{"formula": "CuAg3V4O12", "sg": "Immm", "xc": "PBEsol", "remark": "doubtful: the average over energy may be far from the value at the Fermi level itself, and can even change the other way", "density of states N(E) averaged over approximately E_F ± 0.4 eV [states/eV per atom]": 0.377}
{"formula": "dihafnium silicide (Hf2Si)", "sg": "I4/mcm", "case": "point defect Sc_Hf, 1/16 substitution", "xc": "optB88-vdW", "density of states N(E) averaged over approximately E_F ± 0.4 eV [states/eV per atom]": 0.540}
{"formula": "Mg2ScGe", "sg": "P4/mmm", "case": "point defect Mg_Ge^{0}, 32-atom supercell", "xc": "PBEsol", "density of states N(E) averaged over approximately E_F ± 0.4 eV [states/eV per atom]": 0.408}
{"formula": "Ru3CoNi2Al6", "sg": "Amm2", "case": "point defect V_Ru^{0} (next to 8 Al, 1 Ni and 5 Ru), 24-atom supercell", "xc": "LDA", "density of states N(E) averaged over approximately E_F ± 0.4 eV [states/eV per atom]": 0.389}
{"formula": "W2B", "sg": "I4/mcm", "case": "Bi substituting for W, 1 in 16", "xc": "r2SCAN+SOC", "density of states N(E) averaged over approximately E_F ± 0.4 eV [states/eV per atom]": 0.469}
{"formula": "LaCoAl", "sg": "Pbcm", "case": "point defect Pd_Co, 1/8 substitution", "xc": "r²SCAN", "density of states N(E) averaged over approximately E_F ± 0.4 eV [states/eV per atom]": 0.702}
{"formula": "Y4IrTe3", "sg": "Cmmm", "case": "Sc substituting for Y (next to 2 Ir and 4 Te), 1 in 16", "xc": "PBEsol", "density of states N(E) averaged over approximately E_F ± 0.4 eV [states/eV per atom]": 0.619}
{"formula": "Co2PtNi2Al5", "sg": "P4mm", "xc": "r2SCAN-L", "density of states N(E) averaged over approximately E_F ± 0.4 eV [states/eV per atom]": 0.473}
{"formula": "Zr4NbAu3", "sg": "P4/mmm", "case": "Hf substituting for Nb, 1 in 4", "xc": "r2SCAN+SOC", "density of states N(E) averaged over approximately E_F ± 0.4 eV [states/eV per atom]": 0.927}
{"formula": "Au5Al", "sg": "P-62m", "case": "point defect Al_Au^{0} (next to 2 Al and 10 Au), 36-atom supercell", "xc": "BEEF-vdW", "density of states N(E) averaged over approximately E_F ± 0.4 eV [states/eV per atom]": 0.299}
{"formula": "La2Ag2Sn3", "sg": "P21/m", "xc": "PBEsol", "density of states N(E) averaged over approximately E_F ± 0.4 eV [states/eV per atom]": 0.333}
{"formula": "MgPtAu6", "sg": "C2/m", "xc": "PBEsol", "density of states N(E) averaged over approximately E_F ± 0.4 eV [states/eV per atom]": 0.340}
{"formula": "LiUFe4P4", "sg": "Cmmm", "case": "point defect S_P (site 1 of 2), 8.33% S doping", "xc": "r2SCAN+rVV10", "density of states N(E) averaged over approximately E_F ± 0.4 eV [states/eV per atom]": 0.663}
{"formula": "Mg3RuRh2Sn3", "sg": "P-62m", "case": "point defect Sn_Mg^{0}, 27-atom supercell", "xc": "HSE06", "density of states N(E) averaged over approximately E_F ± 0.4 eV [states/eV per atom]": 0.327}
{"formula": "Fe8CoPt5Ni2", "sg": "P1", "case": "near configuration", "xc": "r²SCAN", "density of states N(E) averaged over approximately E_F ± 0.4 eV [states/eV per atom]": 0.646, "spin polarization ratio near the Fermi energy [%]": -58.23, "total magnetic moment per cell [μ_B]": 59.03, "highest spin magnetic moment among all atomic sites [μ_B]": 3.257, "pair interaction energy (negative = attractive) [eV]": -0.114}
{"formula": "TaMoN", "sg": "P4/nmm", "case": "V substituting for Ta, 1 in 8", "xc": "PBEsol", "density of states N(E) averaged over approximately E_F ± 0.4 eV [states/eV per atom]": 0.319}
{"formula": "LaScGa6", "sg": "P4/mmm", "case": "Ge substituting for Ga (next to 8 Ga, 2 La and 2 Sc), 1 in 24", "xc": "HSE06", "density of states N(E) averaged over approximately E_F ± 0.4 eV [states/eV per atom]": 0.354}
{"formula": "Ti5Pt3", "sg": "Cmmm", "xc": "PBEsol", "density of states N(E) averaged over approximately E_F ± 0.4 eV [states/eV per atom]": 1.271}
{"formula": "K2NiF4-type SRO214", "case": "point defect Fe_Ru, 1/5 substitution", "xc": "PBEsol", "remark": "doubtful: two programs disagree under PBEsol", "density of states N(E) averaged over approximately E_F ± 0.4 eV [states/eV per atom]": 0.437, "total magnetic moment per cell [μ_B]": 3.52, "highest spin magnetic moment among all atomic sites [μ_B]": 3.577}
{"formula": "Nb14VSn", "sg": "P4/mmm", "case": "point defect v_Nb^{0} (site 2 of 5), 32-atom supercell", "xc": "r2SCAN+SOC", "density of states N(E) averaged over approximately E_F ± 0.4 eV [states/eV per atom]": 1.044}
{"formula": "Y2Ir4CoSi3", "sg": "P-4m2", "case": "point defect Ag_Ir (site 1 of 3), 1/16 substitution", "xc": "HSE12s", "density of states N(E) averaged over approximately E_F ± 0.4 eV [states/eV per atom]": 0.426, "spin polarization ratio near the Fermi energy [%]": -3.80, "total magnetic moment per cell [μ_B]": 8.841, "highest spin magnetic moment among all atomic sites [μ_B]": 2.291}
{"formula": "Ca3Ag2Zn", "sg": "Cmmm", "case": "neutral H interstitial, 24-atom cell", "xc": "HSE06", "density of states N(E) averaged over approximately E_F ± 0.4 eV [states/eV per atom]": 0.564}
{"formula": "NiAgAl3", "sg": "P3m1", "case": "point defect V_Ag^{0}, 45-atom supercell", "xc": "optB88-vdW", "density of states N(E) averaged over approximately E_F ± 0.4 eV [states/eV per atom]": 0.227}
{"formula": "Ta5Sb4", "sg": "I4/m", "xc": "r²SCAN", "density of states N(E) averaged over approximately E_F ± 0.4 eV [states/eV per atom]": 0.374}
{"formula": "niobium gallium carbide MAX phase", "case": "point defect Si_Ga, 1/8 substitution", "xc": "r2SCAN+SOC", "density of states N(E) averaged over approximately E_F ± 0.4 eV [states/eV per atom]": 0.393}
{"formula": "Ca2HfIr3", "sg": "P63/mmc", "case": "neutral Hf vacancy, 36-atom cell", "xc": "HSE06", "density of states N(E) averaged over approximately E_F ± 0.4 eV [states/eV per atom]": 0.446}
{"formula": "CaTi2O4", "sg": "Cmcm", "case": "Cu substituting for Ca, 1 in 6", "xc": "PBEsol", "density of states N(E) averaged over approximately E_F ± 0.4 eV [states/eV per atom]": 0.403}
{"formula": "NbMo2Rh", "sg": "Ama2", "xc": "HISS", "density of states N(E) averaged over approximately E_F ± 0.4 eV [states/eV per atom]": 0.763}
{"formula": "Ta5Rh", "sg": "P4/mmm", "case": "point defect Nb_Ta (site 2 of 3), 1/20 substitution", "xc": "r²SCAN", "density of states N(E) averaged over approximately E_F ± 0.4 eV [states/eV per atom]": 0.787}
{"formula": "La3Pt9ZnB2", "sg": "P-3m1", "case": "point defect C_B, 1/4 substitution", "xc": "r²SCAN", "density of states N(E) averaged over approximately E_F ± 0.4 eV [states/eV per atom]": 0.241}
{"formula": "Zr5Ti4Ir4", "sg": "I4/m", "xc": "PBEsol", "density of states N(E) averaged over approximately E_F ± 0.4 eV [states/eV per atom]": 1.019}
{"formula": "Al5AsSe4", "sg": "Immm", "xc": "PBEsol", "density of states N(E) averaged over approximately E_F ± 0.4 eV [states/eV per atom]": 0.331, "arithmetic mean of the Voigt and Reuss shear moduli [GPa]": 35.16, "Young's modulus (Voigt–Reuss–Hill average) [GPa]": 91.34, "ν (Hill average)": 0.299, "polycrystalline longitudinal sound velocity [km s⁻¹]": 5.197, "transverse sound velocity v_t of the polycrystalline aggregate [km s⁻¹]": 2.783}